{"compound": "NaMnAs", "space_group": "P4/nmm", "system": "+2.4% biaxial strain in the (110) plane", "method": "hybrid DFT (HSE06)", "magnetic moment [μB per atom]": 0.00}
{"compound": "V5K2Rb2O12", "space_group": "P-3m1, no. 164", "method": "DFT (r2SCAN)", "magnetic moment [μB per atom]": 0.24}
{"compound": "CoSrNO2", "space_group": "P4/mmm, no. 123", "system": "+1.6% uniaxial strain along [110]", "method": "DFT-PBEsol", "magnetic moment [μB per atom]": 0.07}
{"compound": "Hg2Pr", "space_group": "P6/mmm, no. 191", "method": "DFT (r2SCAN)", "remark": "not the ground state", "magnetic moment [μB per atom]": 0.83}
{"compound": "MnLiRbO2", "space_group": "C2/m, no. 12", "method": "PBE+U", "magnetic moment [μB per atom]": 0.00}
{"compound": "Co7Cu", "space_group": "P4/mmm, no. 123", "method": "DFT-PBEsol", "magnetic moment [μB per atom]": 1.42}
{"compound": "L12 Ni3Fe", "space_group": "Pm-3m, no. 221", "system": "+0.5% uniaxial strain along [001]", "experimental value": "unstrained Ni3Fe (Cu3Au type, Pm-3m): saturation moment per atom 1.2 μB (0 K, ordered state)", "method": "DFT-PBEsol", "magnetic moment [μB per atom]": 1.19}
{"compound": "WVS4", "space_group": "P-6m2", "method": "r2SCAN+rVV10", "magnetic moment [μB per atom]": 0.15}
{"compound": "Cd3Ni9O16", "space_group": "C2, no. 5", "method": "DFT (r2SCAN)", "magnetic moment [μB per atom]": 0.36}
{"compound": "Tl4Mn5Li3O12", "space_group": "C2/m, no. 12", "method": "PBE+U", "magnetic moment [μB per atom]": 0.21}
{"compound": "Ba2CoGa3", "space_group": "Fmmm", "method": "DFT-PBE", "magnetic moment [μB per atom]": 0.14}
{"compound": "ReMnSr2O6", "space_group": "Fm-3m, no. 225", "experimental value": "ReMnSr2O6 (double perovskite, P21/c): saturation moment per atom 0.28 μB (4.2 K, at 5 T)", "method": "DFT-PBE", "remark": "doubtful", "magnetic moment [μB per atom]": 0.13}
{"compound": "NiCO3", "space_group": "R-3c, no. 167", "system": "-0.5% biaxial strain in the (0001) plane", "method": "WC", "magnetic moment [μB per atom]": 0.00}
{"compound": "FeTiCa2O6", "space_group": "P4/mmm, no. 123", "method": "r2SCAN+rVV10", "magnetic moment [μB per atom]": 0.27}
{"compound": "β-NiZn", "space_group": "Pm-3m", "system": "on the lattice of NiMn", "method": "DFT (LDA)", "magnetic moment [μB per atom]": 0.00}
{"compound": "MnCuCoNi5", "space_group": "Pmmm", "method": "DFT (r2SCAN)", "magnetic moment [μB per atom]": 1.03}
{"compound": "PtMnAs", "space_group": "F-43m, no. 216", "method": "DFT-PBEsol", "magnetic moment [μB per atom]": 1.34}
{"compound": "NiInRb2F6", "space_group": "Fm-3m, no. 225", "method": "PBE+U", "magnetic moment [μB per atom]": 0.12}
{"compound": "VNiAs2", "space_group": "Pmn21, no. 31", "system": "-0.8% uniaxial strain along [100]", "method": "DFT-PBEsol", "magnetic moment [μB per atom]": 0.18}
{"compound": "Sn3CoHf5", "space_group": "P63/mcm, no. 193", "method": "DFT-PBE", "magnetic moment [μB per atom]": 0.00}
{"compound": "Rb3MnNi2F9", "space_group": "P63/mmc", "method": "PBE+U", "magnetic moment [μB per atom]": 0.00}
{"compound": "MoFe2", "space_group": "P63/mmc, no. 194", "system": "+3% biaxial strain in the (10-10) plane, other dimensions held", "method": "DFT-PBEsol", "remark": "doubtful", "magnetic moment [μB per atom]": 0.39}
{"compound": "V4FeMnO12", "space_group": "C2, no. 5", "method": "DFT (r2SCAN)", "magnetic moment [μB per atom]": 0.50}
{"compound": "ZnCo3C", "space_group": "Pm-3m, no. 221", "method": "DFT-PBEsol", "magnetic moment [μB per atom]": 0.18}